Simulation summary

HSE predicts that a missing oxygen atom with 2 added hydrogen atoms near the interface of SiO$_{2}$ with the polar faces of Al$_{0.25}$Ga$_{0.75}$N (1.0 Å into amorphous SiO$_{2}$ from interface 1 (metal-polar Al$_{0.25}$Ga$_{0.75}$N(0001)/SiO$_{2}$)) (remark: one site in one model; the passivant doesn't stay bonded at the defect; includes a wider rearrangement of the stack; this method missed its lab check) has a trap energy E$_{T}$ − E$_{V}$ for the +4/+2 transition, with respect to the Al$_{0.25}$Ga$_{0.75}$N valence band of 1.30 eV.
transition-state theory on rev-vdW-DF2//r2SCAN+rVV10 gives the reaction O-H* + GaMe3 → O-GaMe2* + CH4 (first ligand exchange) on hydroxylated wurtzite-structure ZnO(10$\bar{1}$0) slab with 3.0 on-top OH, 3.0 bridging OH and 3.0 H$_{2}$O per nm² (in-plane supercell area 1.34 nm²) (remark: r2SCAN+rVV10 missed its lab check on barriers) a log10 of the surface reaction rate constant in s⁻¹, starting from the adsorbed state, at 300 °C of 8.3 and a log10 of the surface reaction rate constant in s⁻¹, starting from the adsorbed state, at 400 °C of 9.0.
HISS predicts that the complex formed by Mg replacing Si and Mg replacing Si in 4H-CSi (space group P6$_{3}$mc) (hexagonal and quasi-cubic Si sites, net spin 2 μB at charge 0 and 3 μB at charge -1, metastable configuration at charge 0) (remark: may be a broken-symmetry spin state; the spin is unsure; such barriers missed their lab check, and real ones can be far lower) has a Marcus barrier for hole capture in charge state -1 of 0.09 eV.
ωB97M-V//r2SCAN+rVV10 gives the etch reaction ZnF2(s) + 2 Hacnac(g) → Zn(acnac)2(g) + 2 HF(g) (acnac = 4-iminopent-2-en-2-olate) of ZnF$_{2}$ bulk phase (space group P42/mnm) (remark: only r2SCAN+rVV10 has a lab check's verdict) an overall reaction energy, normalized per atom removed of 1.76 eV.
RPBE//rev-vdW-DF2 predicts that Ru(acac)3* → Ru(CH$_{3}$C(O)CHC(CH$_{2}$)O)(acac)2* + H* on Si-modified Ru(0001) (Si coverage 15.7 nm⁻²) (1.59 nm² cell, acac: acetylacetonate) (remark: this method puts whole depositions too far uphill; the search may have missed a lower arrangement of the layer) has a reaction energy for separately adsorbed reactants and products of -0.42 eV.
HSE predicts that Ti on Al's site in wurtzite AlN (space group P63mc) (charge -1, spin 1, about C3v symmetry, nucleus: Al with 4 N at 1.85 to 1.92 Å, 2.93 Å from the atom with the most spin, mean of 3 alike) (remark: the sign means little, as η is near 1) has a quadrupole coupling constant C$_{Q}$(²⁷Al) of -1.86 MHz and an asymmetry parameter η of 0.90.
optB86b-vdW on r2SCAN geometries predicts that vanadium replacing Si in SiTi (space group Pnma) (rich limits from the elemental reference phases or the onset of spontaneous vacancy formation, neglecting secondary compound phases) (remark: not checked against measurements) has a dissolution energy of V from bulk V (Ti-rich) of 0.98 eV and a dissolution energy of V from bulk V (Si-rich) of 2.52 eV.
LAK on r2SCAN geometries gives a Ga atom (bonded to 5 O; 3.42 Å from the defect) at an O vacancy holding one H (charge -1; as H on metal; the missing O was bonded to 3 Ga; nearest metals Ga at 1.4 Å, Ga at 1.5 Å, Ga at 2.6 Å, Ga at 2.8 Å and Ga at 3.4 Å) in Ga$_{2}$O$_{3}$ in the amorphous state (remark: such values missed their lab check; a learned potential made the glass; the structure isn't a minimum in HSE06; metals trap two of the electrons) a ⁷¹Ga QCC (C_Q) of -9.2 MHz.
optB88-vdW//rev-vdW-DF2 gives the reaction Al(N(CH3)2)2Cl* → Al(N(CH3)2)Cl* + N(CH3)2* on Al-terminated D023-ZrAl3(110) (remark: this method puts whole depositions too far uphill) a reaction energy for separately adsorbed reactants and products of -0.26 eV.
HSE06//r2SCAN+rVV10 predicts that the reaction 1/2 O2(g) → O(surface) on InP (110) surface, bare before adsorption, with 2.0 × 10¹⁴ O atoms/cm² adsorbed (1.47 nm² slab cell) (remark: r2SCAN+rVV10 missed its lab check on metals; a rebuilt layer, which a real surface needn't reach) has a mean reaction energy between zero coverage and this coverage of -2.65 eV and a mean energy of reaction for raising the coverage from 0.7 per nm² to this value of -3.21 eV.
harmonic transition-state theory on RPBE//rev-vdW-DF2 gives the Ni(CH$_{3}$)Cl* + H* → NiCl* + CH$_{4}$* step on the (111) surface of Ni (remark: the saddle is only one stage's, and another may be higher; DFT didn't follow the whole path) a log10 of the forward rate constant in s⁻¹ at 200 °C, per site at unit coverages of 9.4, a log10 of the forward rate constant in s⁻¹ at 300 °C, per site at unit coverages of 10.2, a log10 of the forward rate constant in s⁻¹ at 400 °C, per site at unit coverages of 10.7 and a 300 °C reverse rate constant per site at unit coverages, log10(k/s⁻¹) of 6.7.
r²SCAN gives Ru_Sc substitutional defect at the coincidence-site interface of Al$_{3}$Sc(111) and Ta-terminated WC-structured TaN(0001) (solute coverage 1 atom per 0.87 nm², 1:4 coincidence cell, 0° rotation, TaN strained -1.6% and -1.6%) (remark: this method missed its lab check; an idealized interface, with no sites tried inside the TaN; the host has moments that may be an artifact; the conductor would break within itself first) a change in ideal work of separation per segregant atom, Rice-Wang thermodynamic model, segregant on the TaN fracture surface (negative if embrittling) of 1.81 eV and a segregation-induced change in W$_{sep}$ per unit area (solute staying on the TaN fracture surface) of 0.33 J/m2.